{"formula": "Zr4ZnCdO", "sg": "P-1", "xc": "MACE-MPA-0 (machine-learned potential)", "formation energy [eV/atom]": -0.8}
{"formula": "SrN", "sg": "C2/m", "case": "+6.75% shear strain between [100] and [010]", "xc": "v2-sregTM", "density of states within about 0.2 eV of the Fermi level [states/eV per atom]": 0.514}
{"formula": "BiGaO2S", "sg": "P4mm", "xc": "DFT (LDA)", "elastic Debye temperature [K]": 336.6}
{"formula": "YGe3O6H3", "sg": "R3m", "xc": "mBJ", "hole mass (harmonic mean over directions) [m_e]": 3.114}
{"formula": "Ni3In2Te2", "sg": "C2/m", "case": "+1.5% isotropic strain within the (100) plane", "xc": "vdW-DF-C09", "volume [Å³/atom]": 19}
{"formula": "Mo2Al3", "sg": "I4/mmm", "case": "at 4.5 GPa", "xc": "DFT-r2SCAN", "density of states within about 0.2 eV of the Fermi level [states/eV per atom]": 0.477}
{"formula": "PtAu4Cu3", "sg": "Pmmm", "case": "lattice fixed to that of NiAu4Cu3", "xc": "HISS", "remark": "doubtful: it relaxed to a cell whose proportions differ from the given one's by over 8%", "calculated band gap [eV]": 0.0}
{"formula": "SrCd5Bi4", "sg": "P-3m1", "case": "ε_[11-20] = -1%, uniaxial", "xc": "DFT-r2SCAN", "calculated band gap [eV]": 0.0}
{"formula": "Ba2Co3Sb2O2", "sg": "I4/mmm", "xc": "DFT-HSE06", "remark": "doubtful", "magnetic moment [μB/atom]": 0.3}
{"formula": "KTaSe2", "sg": "P63/mmc", "xc": "DFT-PBEsol", "shear modulus (Hill average) [GPa]": 43.03, "Young's modulus (Hill average) [GPa]": 106.2, "elastic constant C11 [GPa]": 125.5, "elastic constant C12 [GPa]": 39.64, "elastic constant C13 [GPa]": 33.75}
{"formula": "UMn2", "sg": "Cmcm", "lab value": "UMn2 (MgCu2 type, Fd-3m): band gap 0 eV (metallic, no gap)", "xc": "OFR2", "calculated band gap [eV]": 0.0}
{"formula": "MgCdS2", "sg": "P3m1", "case": "+2% biaxial strain in the (10-10) plane, other dimensions held", "xc": "PET-OMAD-S (machine-learned potential)", "energy relative to the unstrained cell [meV/atom]": 7.176, "mean in-plane stress, positive in tension [GPa]": 2.345}